Simulation summary

Compound & Method & W_sep [J/m^2] & Shortest interfacial contact distance [Å] & Potential step due to the interface dipole [eV] \\
\hline
P42/nmc ZrO2(001) on I41/a CaZnF4(001) & r²SCAN+rVV10 & 1.98 & 2.06 & -0.19 \\